Simulation summary

Within r²SCAN, tetragonal TiSn₂O₆ (P-42₁m) is found to have a volume per atom of 11.5 Å³ per atom.
Within r²SCAN, the cubic SrIrP(520) surface (P2₁3) is found to have a surface energy per unit area of 1.24 J m-2.
Within r²SCAN, tetragonal FeNi₁₂Ge₃ (P4/mmm) is found to have a volume per atom of 11.0 Å³ per atom.
Within r²SCAN, the tetragonal Ti₂Sn₃O₁₀(110) surface (P-42₁m) is found to have a surface energy per unit area of 0.98 J m-2.
Within r²SCAN, Zn2GeON2 (P63mc) is found to have a shear modulus G of 82 GPa and a Young modulus of 213 GPa.
Cd3BeSe4 (I-42m) was studied in r2SCAN+rVV10, without spin-orbit coupling, averaged at 300 K, over all directions, where its avg. mh* equals 0.71 mₑ.
cubic La₃Fe₅O₁₂ (Ia-3d) was studied in r2SCAN (on a learned potential's structures, which DFT didn't relax again where its forces were small, with any size correction from that potential's own relaxations) (remark: here with no correction for the supercell's size), where its Em (O vacancy, 3D) equals 0.70 eV.
Within r²SCAN, the orthorhombic Y₂AlGe₃(001) surface (Pnma) is found to have a surface energy per unit area of 0.97 J m-2.
orthorhombic Co₇Ni₃ (Amm2) was studied in r²SCAN, where its calculated density equals 9.15 g/cm^3, its decomposition energy (negative if stable) equals 22 meV/atom, its cohesive energy equals 4.70 eV per atom and its Fermi-level density of states equals 0.74 per eV per atom.
The (102) surface of RuRh2 (I4/mmm) was studied in r²SCAN, where its work function φ equals 4.87 eV.
orthorhombic LaRhSb (Pnma) was studied in r²SCAN, where its ΔEf equals -1.10 eV per atom.
Within G0W0@r2SCAN, cubic HgZn₃S₄ (P-43m) (start: r²SCAN) is found to have a smallest direct energy gap from single-shot GW with r²SCAN orbitals and eigenvalues of 2.64 eV and a smallest vertical gap minus band gap by single-shot GW on r2SCAN orbitals of 0.00 eV.
KCu2NbSe4 (Ama2) was studied in DD-r2SCANH with spin-orbit coupling, where its calculated band gap equals 2.68 eV.
Within r²SCAN, the (010) surface of Ti8Rh7Al15 (Imm2) is found to have a surface energy per unit area of 2.06 J m-2.
the CrB-type YGe(010) surface was studied in r²SCAN, where its r2SCAN E_ads(N₂, molecular) equals -0.84 eV.
Within r²SCAN, trigonal ZrTiInN (P-3m1) is found to have a shear modulus G of 94 GPa and a Young modulus of 231 GPa.
Within r²SCAN, Li3Ba3In (Cmcm) (remark: the magnetic order is undecided) is found to have a site magnetic moment (max.) of 0.04 μ_B, a magnetic polarization J of 0.02 T, an absolute spin polarisation at the Fermi level of 4 % and a FM stabilisation energy against the most favourable competing order of 4 meV per magnetic atom.
Within GGA-PBEsol, the orthorhombic Ca₃IrZn₂(101) surface (Pnma) is found to have a work function φ of 2.69 eV.
Within r2SCAN+U+rVV10, monoclinic TaMoO₅ (C2/c) is found to have a calculated band gap of 1.60 eV.
Within r²SCAN, rhombohedral Sc₃Ni₄Al (R-3m) is found to have a calculated density of 5.65 g/cm^3, a decomposition energy (negative if stable) of 46 meV/atom, a cohesive energy of 4.80 eV per atom and a Fermi-level density of states of 0.62 per eV per atom.
orthorhombic LiZr₂N₃ (Cmcm) was studied in r²SCAN, where its volume per atom equals 13.8 Å³ per atom.
Within r2SCAN+rVV10, a (10-11) slab of sudburyite (palladium antimonide) is found to have a work function φ of 4.77 eV.
Ga4Te5S (Pmm2) was studied in r2SCAN+rVV10, where its magnetic moment equals 0.00 μ_B/atom.
Sc4O5 (I4/m) was studied in r²SCAN, where its equilibrium crystal shape (ECS) elongation equals 1, its Wulff shape flatness equals 1.03, its fractional area of the dominant set of symmetry-equivalent faces on the Wulff polyhedron equals 39 %, its weighted surface energy of the Wulff shape equals 1.211 J m-2, its energy of formation for a particle 5 nanometres in size equals -3.367 eV per atom and its sphericity of the equilibrium crystal shape equals 0.91.
rhombohedral AgAl₃₁O₄₈ (R3) was studied in HSE, where its calculated band gap equals 2.41 eV.
the orthorhombic PmBi₂(210) surface (Pnma) was studied in r²SCAN, where its surface energy per unit area equals 0.43 J m-2.
In experiments on Mg2SiO4 (Pnma), the density is 3.22 g/cm³ (forsterite, specific gravity). α-magnesium orthosilicate was studied in r²SCAN, where its calculated density equals 3.23 g/cm^3, its decomposition energy (negative if stable) equals -28 meV/atom and its cohesive energy equals 5.86 eV per atom.
Within r²SCAN, a (11-1) slab of triclinic Bi₁₅O₂₁(BO₃) (P1) is found to have a surface energy per unit area of 0.18 J m-2.
rhombohedral barium arsenate (R-3m) was studied in r2SCAN+rVV10, where its shear modulus G equals 40 GPa and its Young modulus equals 103 GPa.
Within r²SCAN, monoclinic Zr₂Fe₇ (C2/m) is found to have a magnetic moment of 1.73 μ_B/atom.
rock salt yttrium monoselenide (Fm-3m) was studied in r2SCAN+rVV10, where its shear modulus G equals 37 GPa and its Young modulus equals 98 GPa.
the tetragonal Zn₂GeSe₄(001) surface (I-42m) (slab: large) was studied in the study of adsorption in HSE06 (starting from r2SCAN's structures), where its adsorption energy E_ads of CO calculated with the HSE06 hybrid functional equals -0.21 eV.